Calculated properties

At the r²SCAN level, an O atom (bonded to 3 Ga at 1.85 to 2.06 Å) in amorphous ternary oxide containing gallium and zinc in a mole ratio of 5 to 1 (quenched sample no. 4, free of defects) (remark: such values missed their lab check; a learned potential made the glass) shows an electric quadrupole coupling constant C_Q of the O-17 nucleus of 5.31 MHz and an EFG asymmetry parameter η of 0.27.
At the r²SCAN+rVV10 level, Zn-Hf codoped zincblende Al$_{0.67}$Sc$_{0.33}$N with 2.08% and 2.08% of the cations replaced, respectively (0 GPa, Al$_{30}$Sc$_{16}$HfZnN$_{48}$ quasirandom supercell, single configuration) shows an effective coordination number of aluminum of 4.0, an average length of bonds to Al of 1.911 angstrom, an effective coordination number of scandium of 4.0, an average length of bonds to Sc of 2.074 angstrom, an effective coordination number of zinc of 4.0 and an average length of bonds to Zn of 2.049 angstrom.
At the rev-vdW-DF2 level, SiH3SiHSiH3 adsorbed on Si-terminated Mo3Si(110) precovered with 14.8 F per nm² (1.35 nm² cell) (remark: the surface itself rearranges; the layer rearranges into a lower form than its reference; may include a further rebuilding of the surface) shows a shortest Si_ads–Si_surf distance of 2.57 angstrom, a d$_{min}$(Si–Mo), adsorbate Si to surface Mo of 2.74 angstrom, a d$_{min}$(H–Mo), adsorbate H to surface Mo of 1.94 angstrom, a longest Si–H bond in the adsorbed species of 1.57 angstrom and a maximum Si-Si bond length within the adsorbate of 2.39 angstrom.
At the r²SCAN level, the 36 Ga atoms in amorphous ternary oxide containing gallium and zinc in a mole ratio of 1 to 1 (quenched sample no. 7, free of defects) (remark: not checked against measurements; a learned potential made the glass) shows an average initial-state Ga 1s binding energy shift of the 31 atoms coordinated by 4 O, relative to the average over all Ga atoms of -0.01 eV and an average initial-state Ga 1s binding energy shift of the 4 atoms coordinated by 5 O, relative to the average over all Ga atoms of 0.08 eV.
At the r²SCAN level, a vanadium dopant on an Al site in alpha-Al$_2$O$_3$ (space group R$\bar{3}$c, rhombohedral) (overall spin moment 2 μB when the defect charge is 0, 3 μB when it is -1) (remark: this method missed its lab check) shows a (-1/0) charge transition level above the VBM of 4.35 eV and a (-1/0) charge transition level below the CBM of 2.80 eV.
At the BEEF-vdW on rev-vdW-DF2 geometries level, an ordered monolayer of the phosphonic acid C6H6F9O3P (R-PO(OH)2 → RPO3H* + ½ H2, R = 1H,1H,2H,2H-perfluorohexyl) on Au(111) (clean surface) (2.75 × 10¹⁴ molecules/cm², 1 per cell) (remark: this kind of calculation missed its lab check; such changes were mostly too negative; without the herringbone reconstruction) shows a work function change upon coating of 0.95 eV.
According to HSE06 (relaxed in HSE06), substitutional F on the O site in amorphous In-Zn-O (In:Zn = 1:5) (on a fourfold-coordinated O site with Zn (1.96, 1.98, 2.00 Å) and In (2.23 Å) neighbors in the pristine host) (remark: a learned potential made the glass; not checked against measurements; one site in one model) has a Fermi level, counted upwards from the conduction band minimum, at which the ion takes two electrons and parts into a neutral O vacancy and a distant ion (charge +1) of 0.95 eV.
At the ωB97X-D3(BJ) level, the gas-phase reaction AlH$_2$Cl + H$_2$ → AlH$_3$ + HCl shows a distance between the newly bonded Al and H atoms in the first product of 1.59 angstrom, an Al–H Mayer bond order in the first product (new bond) of 0.95, a q$_{Hirshfeld}$(Al) in product 1 of 0.49 e, a length of the new hydrogen–chlorine bond in the second reaction product of 1.28 angstrom and a Mayer bond index for the H-Cl bond formed in the second product of 0.99.
At the HSE06 on r²SCAN geometries level, a Zn atom (bonded to 5 O at 1.93 to 2.28 Å) in amorphous ternary oxide containing gallium and zinc in a mole ratio of 2 to 1 (quenched sample no. 5, free of defects) (remark: such values missed their lab check; a learned potential made the glass; the sign means little, as η is near 1) shows a ⁶⁷Zn quadrupolar coupling constant C_Q of -34.4 MHz.
According to HISS + transition-state theory with a kT/h prefactor, a Si dangling bond (backed by two N and one O) near the interface of SiO2 on Si3N4 (0.7 Å into the amorphous Si3N4 from interface 2, total charge +1, reaction: Si-H → bare Si + H on a nearby anion) (remark: one path at one site in one model; the reactants have a lower arrangement; not checked against measurements) has a log10 k$_f$ (k$_f$ in s⁻¹, ZPE-corrected) at 125 °C of -8.6 and a log10 k$_f$ (k$_f$ in s⁻¹, ZPE-corrected) at 400 °C of 0.4.
At the r²SCAN ΔSCF level, Be on Ga's site next to interstitial H in β-Ga2O3 (space group C2/m) (charge 0, on the Ga site with 4 O at 1.84 to 1.87 Å, atom: Be with 4 O at 1.60 to 1.94 Å, part of the defect) (remark: such values missed their lab check, which had only other elements) shows a Be 1s BE shift referenced to the beryllium-on-gallium defect with charge -1 of 0.62 eV.
At the HSE06 on r²SCAN geometries level, rutile GeO2 (P42/mnm) with W on 6.25% of the Ge sites (2.2×10²¹ cm⁻³) (periodic array of neutral dopants, at the undoped r2SCAN lattice, site symmetry mmm, no spin-orbit coupling) (remark: not checked against measurements; another form is close in energy, and other methods may prefer it) shows a theoretical mean energy of the lowest majority-channel dopant-induced gap band relative to the valence-band maximum of 2.02 eV, a theoretical bottom of the lowest majority-spin impurity band in the gap, above the valence band edge of 1.90 eV, a theoretical lowest spin-majority gap impurity band, upper edge above the VBM of 2.09 eV, an occupancy of the lowest majority-spin impurity band in the band gap of 100 %, a PDOS weight on W of the lowest majority-spin in-gap impurity state of 77 % and a fraction on the neighbours of W of the lowest majority-spin impurity band in the gap of 7 %.
At the DD-r²SCAN level, an interstitial Au atom (Au$_\text{i}$) in GaAs (M$_{tot}$ = 1 μ_B at q = 0, M$_{tot}$ = 0 μ_B at q = -1, metastable state at q = -1) (remark: one charge is never the lowest (negative U); such barriers missed their lab check, and real ones can be far lower) shows an electron capture barrier E$_b$ (classical, CCD, initial charge state q = 0) of 0.01 eV, a Marcus barrier height for electron trapping at the defect with charge 0 of 0.01 eV and a Marcus barrier height for hole trapping at the defect with charge -1 of 0.40 eV.
At the optB88-vdW//rev-vdW-DF2 level, the reaction Ru(dmpd)2* → Ru(CH3C(CH)CHC(CH2)CH3)(dmpd)* + H* on Ru(0001) precovered with 7.5 O per nm² (1.59 nm² cell, dmpd: 2,4-dimethylpentadienyl) (remark: the same calculation in rev-vdW-DF2 missed its lab check on clean surfaces' barriers; any barrier to entering the layer is left out) shows an energy of the activated complex relative to the reactant in the gas phase of -0.80 eV.
According to harmonic transition-state theory on RPBE//rev-vdW-DF2, the reaction Rh(hfac)(CO)2* → Rh(CO)2* + hfac* on Rh(111) precovered with 11.4 Al per nm² (1.57 nm² cell, hfac: hexafluoroacetylacetonate) (remark: the surface itself rearranges; it may split as it lands; the layer has a lower arrangement that the search missed; the search may have missed a lower arrangement of the layer; may be too fast, as any rise to the separated fragments isn't counted) has a base-10 logarithm of the forward reaction rate constant in s⁻¹ at 200 °C of 8.9, a base-10 logarithm of the forward reaction rate constant in s⁻¹ at 300 °C of 9.6 and a base-10 logarithm of the forward reaction rate constant in s⁻¹ at 400 °C of 10.2.
According to transition-state theory on HSE06-D3(BJ)//r²SCAN+rVV10, the reaction O-H* + GeCl4 + MeNH2 → O-GeCl3* + MeNH2·HCl (first ligand exchange) on α-cristobalite SiO$_2$(101) surface with 4.9 single silanol groups/nm² (calculated in a cell of 1.63 square nanometers) (remark: r2SCAN+rVV10 missed its lab check on barriers; the products lie above the transition state) has a log10 of the first-order rate constant in s⁻¹ for barrier crossing from the adsorbed state at 100 °C of 6.3, a log10 of the first-order rate constant in s⁻¹ for barrier crossing from the adsorbed state at 200 °C of 7.4, a log10 of the first-order rate constant in s⁻¹ for barrier crossing from the adsorbed state at 300 °C of 8.1 and a log10 of the first-order rate constant in s⁻¹ for barrier crossing from the adsorbed state at 400 °C of 8.6.
According to r²SCAN-D4//ωB97X-D3(BJ), the gas-phase dissociation Co(vtms)(CO)(NO) → Co(vtms)(NO) + CO (vtms: vinyltrimethylsilane) (remark: not checked against measurements) has a D_0 of 2.01 eV.
According to optB88-vdW//rev-vdW-DF2, the reaction Ta(CH3)NCl2* + H* → TaNCl2* + CH4* on N-terminated ε-TaN(10-11) (remark: the same calculation in rev-vdW-DF2 missed its lab check) has an activation barrier from reactants adsorbed at infinite separation of 1.73 eV.
According to HSE06, a Sc–vacancy defect pair (Sc$_\text{Hf}$–v$_\text{O}$) in monoclinic HfO$_2$ (O site in a shell of 3 Hf, mean radius 2.08 Å, charge states +2 and +1 with net moments of 1 μB and 0 μB respectively) (remark: such values missed their lab check) has a 1D effective phonon energy ħΩ, charge +2, +2/+1 CCD of 28 meV, a Franck–Condon shift d$_{FC}$ in charge state +1, from the geometry of charge state +2 of 1.46 eV, a Huang–Rhys factor in charge state +1, starting from the geometry of charge state +2 of 39, a 1D effective phonon energy ħΩ, charge +1, +2/+1 CCD of 33 meV and an emission linewidth at 0 K for electron capture by the +2 charge state of 0.59 eV.
At the HSE06 level, a B–N defect pair (B$_\text{Ge}$–N$_\text{Ge}$) in Ge (overall spin moment 0 μB when the defect charge is 0, 1 μB when it is -1) (remark: the pair isn't bound at some charges; such barriers missed their lab check, and real ones can be far lower) shows a Marcus barrier height for electron trapping at the defect with charge 0 of 0.05 eV and a Marcus barrier height for hole trapping at the defect with charge -1 of 0.97 eV.
At the RPBE//rev-vdW-DF2 level, the PtF$_6$/SiH(CH$_3$)$_3$ process for Pt, PtF$_6$(g) + 3 SiH(CH$_3$)$_3$(g) → Pt(s) + 3 SiF(CH$_3$)$_3$(g) + 3 HF(g) (remark: this method missed its lab check, putting depositions too far uphill) shows a ZPE-uncorrected reaction energy (electronic energies only) of -12.30 eV, a ΔG$_{rxn}$ (200 °C, each gas at 1 bar) of -13.42 eV, a ΔG$_{rxn}$ (300 °C, each gas at 1 bar) of -13.69 eV and a ΔG$_{rxn}$ (400 °C, each gas at 1 bar) of -13.95 eV.
According to HSE06, O on C's site in C (space group Fd-3m) (net spin 1 μB at charge +1 and 0 μB at charge 0) (remark: the spin is unsure; may be a broken-symmetry spin state; the carrier changes its orbital on the way; such barriers missed their lab check, and real ones can be far lower) has a Marcus barrier height for electron trapping at the defect with charge +1 of 1.71 eV.
At the PBEsol on rescaled r²SCAN geometries level, cleavage through a sheet of Se on Mo sites in the (100) plane of Mo (space group Im-3m) (2.52 Se per nm² or 1 per 4 primitive cells of the plane, neutral cell, cut between atomic planes 1.58 Å apart) (remark: not checked against measurements; may be of another magnetic state) shows a Griffith work of fracture after relaxation (both fracture surfaces together) of 5.91 J/m2.
According to ωB97X-D3(BJ), Ir(hfac)(CO)$_2$ + SiH$_4$ → IrH(SiH$_3$)(hfac)(CO)$_2$ (gas phase, oxidative addition) (hfac: hexafluoroacetylacetonate) has a ΔS$_{rxn}$ at 298 K and 1 bar of -124.7 J/(mol K) and a zero-point energy difference (products minus reactants) of 6.3 kJ/mol.